Computed values

Task: estimate the PBE+D3(BJ) result for a substitutional In dopant (InTl) in hexagonal Tl (P63/mmc) (1 in 36).
Answer: density of states within about 0.4 eV of the Fermi energy 0.430 states/eV per atom

Task: estimate the rev-vdW-DF2 result for a sheet of WTeS (C2/m) (1 layer).
Answer: EA 3.7 eV

Q: What does PBEsol give for the (010) orthorhombic TiSi surface (Cmmm) (8.2 Å film)?
A: The WF is 3.7 eV.

Q: What does LDA give for the (110) tetragonal IrCuAl2 surface (P4/mmm) (12.6 Å film) (remark: doubtful)?
A: The density of states within about 0.2 eV of the Fermi energy is 0.361 states/eV per atom.

Q: What does PBEsol give for cubic BaSr3F8 (Pm-3m)?
A: The average high-frequency dielectric constant is 2.321, the n_avg (long-wavelength limit, mean over directions) is 1.524 and the optical anisotropy Δn (ne − no) is 0.000.

Q: What does PBEsol give for cubic Zn4SeS3 (P-43m)?
A: The bulk modulus B0 is 75 GPa.

Task: estimate the r²SCAN result for the (101) phi-AgIn2 surface (8.9 Å film) (remark: doubtful: it includes the strain energy of another functional's geometry).
Answer: surface energy γ 0.5 J/m2

Q: What does rigid-ion Morse (force field) give for triclinic SnGeSi2O8 (P1)?
A: The atomic volume is 17 Å³ per atom.

Q: What does LDA give for the (100) monoclinic MgPb surface (C2/m) (5.5 Å film) (remark: doubtful)?
A: The density of states within about 0.2 eV of the Fermi energy is 0.474 states/eV per atom.

Task: estimate the PBEsol result for the (11-20) rhombohedral Cd4HgS5 surface (R3m) (4.1 Å film).
Answer: EA 4.0 eV

Q: What does HSE06 give for N at the O position (NO) (site 3 of 4) in monoclinic LaScSi2O7 (C2) (14.3% N)?
A: The calculated gap between the highest occupied and lowest unoccupied levels is 2.755 eV, the total magnetization of the cell is 1 μB and the maximum atom-resolved spin moment is 0.571 μB.

Q: What does PET-OMat-S (machine-learned potential) give for the (001) rutile VO2 surface (5.4 Å film)?
A: The surface energy γ is 1.2 J/m2.